r2SCAN with independent particles and HSE06's gap, where absorption reaches 1 per μm run on CdInSbTe (R3m) finished: photon energy at which absorption reaches 1 per μm = 1.09 eV
r²SCAN run on V₄SiC₃ (20-21) surface (#194) finished: surface energy = 2.1 J/m²
Meep, on r2SCAN run on CaPd2Ge2 (I4/mmm) finished: wire-grid extinction ratio at 365 nm = 19.4 dB, wire-grid transmittance at 365 nm = 64 %
r2SCAN+rVV10 run on orthorhombic ZnSnN2 (Pna21), (010) surface finished: surface energy = 1.8 J/m²
r²SCAN run on TiGeSi (#43) finished: magnetic moment = 0.0 μB per atom
HSE06 run on Ag2ZnSnTeS3 (Cm) finished: formation energy = -0.4 eV per atom
Boltzmann equation in r2SCAN run on NaS₂ (#122) finished: share of the lattice thermal conductivity that is tunnelling between modes at 300 K by the Boltzmann equation in r2SCAN = 49.00 %, ratio of the best direction's lattice thermal conductivity to the worst's at 300 K by the Boltzmann equation in r2SCAN = 1.30, lattice thermal conductivity in its worst direction at 300 K by the Boltzmann equation in r2SCAN = 0.53 W/(m K), mean width of the phonons, as a share of their frequency, at 300 K by the Boltzmann equation in r2SCAN = 7.00 %, mean lattice thermal conductivity in r2SCAN at 300 K = 0.63 W/(m K)
r²SCAN run on HfZrTi₂As₂ (#107) finished: ratio of the second-greatest to the greatest of the three principal plasma energies = 1, share of sunlight that a flat surface absorbs = 44 %, transmittance of daylight through a film 200 nm thick = 0.00 %, plasmonic quality −ε1/ε2 at 555 nm = 0.00, reflectance at 555 nm = 49 %, contrast of the reflectance between polarisations at 555 nm = 4 points
r2SCAN+rVV10 run on ScInTe₃ (#160) finished: lowest optical vibration at Γ = 28 cm⁻¹, highest vibration at Γ, with the longitudinal shift = 248 cm⁻¹, static permittivity across the layers = 11.49
r²SCAN run on ZrTa₄N (#139) finished: calculated band gap = 0.0 eV
r2SCAN+rVV10 run on NdNiCl (#164) (remark: 4f levels left out) finished: calculated band gap = 0.3 eV
r2SCAN+U run on Pr₂MnZrO₆ (#14) (remark: 4f moments left out) finished: largest atomic moment = 4.25 μB, magnetisation = 0.00 T, lead of parallel spins over the best other order = -2 meV per magnetic atom